DFT results

amorphous 4:1:1 indium-gallium-zinc oxide, In atom (bonded to 5 O; 3.50 Å from the defect) at an O vacancy with one H 3.6 Å away (charge -1; as H on metal; the missing O was bonded to 2 In, 1 Ga and 1 Zn; the metals nearest to the vacant site are Zn at 1.8 Å, In at 1.8 Å, Zn at 2.5 Å, In at 2.7 Å and In at 3.5 Å) | HSE06 on r²SCAN geometries (remark: such values missed their lab check, which had only other elements; a learned potential made the glass; it may ionize in a larger cell; metals trap two of the electrons, and in HSE06 such forms are almost never as stable as charge +1) | quadrupole coupling C_Q of ¹¹⁵In: -251 MHz
4H-silicon carbide (space group P63mc, no. 186), W-for-Si substitution (W_Si), 4H structure, k site of the Si sublattice, charge state 0, 2S = 2 | r²SCAN + T-matrix (remark: not checked against measurements; leaves out scattering by the defect's spin or reorientation) | lowest resonant phonon-scattering frequency (sharp or broad, from the scattering phase shifts): 2.8 THz
α-cristobalite SiO2(101) with 4.9 single silanols per nm², reaction O-SiI3* + NH3 → O-SiI2(NH2)* + HI (co-reactant's ligand exchange; following O-H* + SiI4 → O-SiI3* + HI; the grafted Si is bonded to one O of the surface), 1.63 nm² cell | HSE06-D3(BJ)//r²SCAN+rVV10 with a ωB97M-V cluster correction (remark: r2SCAN+rVV10 missed its lab check on barriers) | activation barrier (from the adsorbed state): 0.60 eV | transition-state energy (relative to the separated reactants): -0.09 eV | reverse barrier (from an intermediate): 0.64 eV | overall barrier (largest rise from any state to a later one, desorption included): 0.68 eV
a-GaZnO (Ga:Zn = 2:1), Ga atom (bonded to 4 O; 3.74 Å from the defect) at an O vacancy with one H 2.5 Å away (charge -1; as H on metal; the missing O was bonded to 2 Ga and 2 Zn; the metals nearest to the vacant site are Zn at 1.6 Å, Ga at 2.1 Å, Ga at 2.2 Å, Zn at 2.4 Å and Ga at 3.6 Å) | HSE06 on r²SCAN geometries (remark: such values missed their lab check; a learned potential made the glass; metals trap two of the electrons; the sign means little, as η is near 1) | quadrupole coupling C_Q of ⁷¹Ga: 14.5 MHz
Si0.5Ge0.5(100)-(2×1), with one H on each dimer atom, etch step (*Ge)(*Si)(*SiH)Ge(OH) + H2O(g) → (*Ge)(*SiH)Ge(OH)2 + *SiH (H2O breaking the Ge-Si back bond), at the Ge that starts bonded to O at 1.81, Si at 2.40, Si at 2.48 and Ge at 2.45 Å, whose 2.40 Å bond breaks, 1.22 nm² cell | HSE06-D3(BJ)//r²SCAN+rVV10 (remark: its k-points omit Γ, so the gap may be too wide; one random arrangement of the alloy) | calculated gap of the thin slab with its surface states (before the step): 2.04 eV | highest occupied level of the slab (before the step, relative to vacuum): -5.27 eV | lowest unoccupied level of the slab (before the step, relative to vacuum): -3.23 eV | calculated gap of the thin slab with its surface states (at the transition state): 1.85 eV | calculated gap of the thin slab with its surface states (with the products adsorbed): 2.16 eV
wurtzite aluminum nitride (space group P63mc, no. 186), Ti-for-Al substitution (Ti_Al), charge 0, spin 1/2, about Cs symmetry, nucleus: N with 3 Al at 1.87 to 1.90 Å and 1 Ti at 1.96 Å, 1.96 Å from the atom with the most spin | r²SCAN on HSE06 geometries | quadrupole coupling eQVzz/h of ¹⁴N: -0.78 MHz | net spin on the atom (in its Voronoi cell): 0.000 electrons
parallel bilayer of CdBr2 with its upper layer shifted 7/12 of the cell's long diagonal from AbC CaB stacking, bottom-up stacking notation with anions in capitals, the AbC AbC registry lies at 1/3 | r²SCAN+rVV10 (remark: not checked against measurements) | energy relative to AbC AbC stacking: 7.54 meV per unit cell | interlayer spacing between the facing atomic planes: 3.264 Å
Ga2Se3 monolayer in the α-In2Se3 structural family, at +4% biaxial strain, in a form with both metals fourfold, on the polar form's lattice | DFT (LDA) (remark: not checked against measurements) | energy relative to the polar form: 34.04 meV per 5-atom cell